Calculated properties

Formula & Symmetry & System & Theory & RPA-corrected vacancy formation energy of the most electronegative element [eV] \\
\hline
TiWC2 & R-3m & neutral C-site vacancy (V_C) & r2SCAN with the RPA's correction & 0.57 \\
HfTi2Mo3C6 & P6_3/mcm & neutral C-site vacancy (V_C) & r2SCAN with the RPA's correction & 1.37 \\